First-principles data

NbTaMo4 [Cmmm]; hybrid DFT (HSE06); formation energy per atom: -0.17 eV atom⁻¹
alpha-silver gallate [R-3m], +1.5% uniaxial strain along [1-100]; BLYP+D3(BJ); energy relative to the unstrained structure: 1.588 meV/atom; σ (uniaxial, tension positive): 2.666 GPa
Ta2Co [I4/mcm], -3% biaxial strain in the (001) plane, other dimensions held; DFT-PBEsol; electronic density of states near the Fermi level (within about 0.2 eV): 0.737 states/eV per atom; energy relative to the unstrained structure: 51.30 meV/atom; direction-averaged in-plane stress σ_ip (positive for tension): -19.52 GPa
Heusler CuRh2Sn; HSEsol; electronic density of states near the Fermi level (within about 0.2 eV): 0.265 states/eV per atom; mean Fermi velocity ⟨v_F⟩: 8.139 10⁵ m/s
CuO3V [Cmcm]; MVS; electronic density of states near the Fermi level (within about 0.2 eV): 0.240 states/eV per atom
AlAuCu [P3m1]; DFT-PBEsol (remark: doubtful: the cell is unstable against strain in DFT); elastic stiffness c11: 228.2 GPa; elastic stiffness c12: 117.0 GPa; elastic stiffness c13: 86.80 GPa; elastic stiffness c33: 230.2 GPa; elastic stiffness c44: 18.15 GPa
MgCd3At8 [I-42m]; PET-MAD-S 1.6+D3(BJ) (machine-learned potential); shear modulus (VRH average): 4.40 GPa; Young's modulus E in the Hill approximation: 11.99 GPa; maximum phonon frequency at Γ (simulation cell): 245.1 1/cm; MgAt2–CdAt2 mixing energy (P42/nmc endmembers as reference): 0.893 meV/atom; Voigt-Reuss-Hill Poisson ratio ν_VRH: 0.361
PtRh [P4/nmm]; DFT (r2SCAN); Debye temperature from elastic constants: 346.2 K
Ge7Si4Sn [P1]; HISS+SOC; calculated min. direct gap: 1.229 eV
Bi2AlGaO6 [Cm]; hybrid DFT (HSE06); maximum phonon frequency at Γ (simulation cell): 747.1 1/cm
ordered InP0.6Sb0.4 [Imm2]; SOGGA11 (remark: doubtful: it includes the strain energy of another functional's geometry); formation energy per atom: -0.08 eV atom⁻¹
C2CuY [Amm2]; SCAN+rVV10 (remark: doubtful: it includes the strain energy of another functional's geometry); formation energy per atom: -0.15 eV atom⁻¹
AlLaZn3 [I4mm]; hybrid DFT (HSE06); atomic volume: 20.2 A^3/atom
4H-carborundum [P6_3mc], -3.6% biaxial strain in the (0001) plane; HSE06+BSE; n(589 nm) with excitonic effects: 2.621; vs experiment: unstrained SiC (4H, P63mc): refractive index = 2.6 (300 K, approximate, below the gap and above infrared absorption bands)
SrLa2PbO6 [R-3]; DFT-PBEsol; elastic stiffness c13: 34.64 GPa; elastic stiffness c33: 111.9 GPa; elastic stiffness c44: 32.26 GPa; Voigt-Reuss-Hill Poisson ratio ν_VRH: 0.283; isotropic aggregate V_P: 4.539 km s⁻¹; isotropic aggregate V_S: 2.498 km s⁻¹
Al3N7Sc4 [R3m]; DFT (LDA) (remark: doubtful: it includes the strain energy of another functional's geometry); formation energy per atom: -1.94 eV atom⁻¹